* a-InGaZnO4, O atom (bonded to 1 In, 1 Ga and 2 Zn; 3.03 Å from the defect) at an O vacancy (charge 0; the missing O was bonded to 1 In and 3 Zn; nearest metals Zn at 1.6 Å, Zn at 1.8 Å, In at 1.9 Å, Zn at 2.5 Å and Ga at 3.3 Å): HSE06 on r2SCAN geometries (remark: such values missed their lab check; a learned potential made the glass) C_Q (e²qQ/h) of ¹⁷O 3.31 MHz